Simulation summary

With r2SCAN ΔSCF on HSE06 geometries, we obtain for a Si atom (bonded to 1 H at 1.51 Å, 1 O at 1.64 Å and 2 Si at 2.34 Å; bonded to the added H; 1.3 Å into the Si from the interface) at a regular Si-Si bond with added 2 H (charge 0; 1.3 Å into the Si from the interface) in a stack of nitrided SiO₂ film on the Si(001) substrate (remark: atoms' shifts narrowly missed their lab check; one small model of the interface; the frozen core made Si's shifts 12% too large in test molecules) a Si 2p CLS vs. the same atom with the defect absent of 0.15 eV. Calculations on B on C's site next to a vacancy of C in 4H-SiC [P63mc] (4H polytype, charge -1, on the C site with 4 Si at 1.89 Å, atom: Si with 2 C at 1.89 Å and 1 B at 1.99 Å, 1.8 Å from the defect) with r2SCAN ΔSCF (remark: such values missed their lab check; the frozen core may make Si's shifts 10 to 20% too large) yield a ΔEB(Si 2p) relative to the same site in the perfect lattice of -1.42 eV, a Si 2p core-level binding energy shift relative to the average over Si sites in the perfect crystal of -1.40 eV, an initial-state component of the silicon 2p XPS chemical shift, referenced to the same crystallographic site in the defect-free host of -0.88 eV and a final-state term of the Si 2p CLS (referenced to the equivalent site in the defect-free bulk) of -0.54 eV.